Simulation summary

## Ca(ClO4)2·4H2O (Fddd)
r2SCAN+D3 results
calculated band gap: 6.35 eV